compound; symmetry; case; functional; mean distance from O to 2 O neighbours (for the defect's O with the shorter distance to its nearest O, 96-site cell, one k-point) [Å]; bond length O-O (the 2nd shortest at the defect, 96-site cell, one k-point) [Å]; total spin magnetic moment [μB]
monoclinic HfO2; P2_1/c, #14; (O_i–O_i) defect complex, charge state +2, C1 symmetry; r2SCAN meta-GGA; 1.482; 1.488; 0